First-principles data

Task: estimate the r2SCAN-L result for neutral Mg on the Ru site (MgRu) in RuMgAs (space group Pnma) (24-atom host supercell, chemical potentials taken from the elemental phases) (remark: doubtful: it includes the strain energy of another functional's geometry).
Answer: defect formation energy 0.72 eV

Task: estimate the GGA-PBEsol result for the (10-10) surface of Cu2FeAlO4 (space group P-3m1) (7.3 Å film) (remark: doubtful: the run may have ended in a false, metastable or unconverged electronic or spin state).
Answer: specific surface energy 0.89 J/m²

Task: estimate the SG4 result for W at the vanadium position (W_V) in VTi₃C₂N₂ (space group P4/mmm) (site fraction 1/4) (remark: doubtful: it includes the strain energy of another functional's geometry).
Answer: substitution energy E_sub 1.02 eV

Q: What does SevenNet-0 (machine-learned potential) give for Bi₂Sb₄O₈BrCl (space group I4/mmm)?
A: The ΔH_f is -1.28 eV/atom.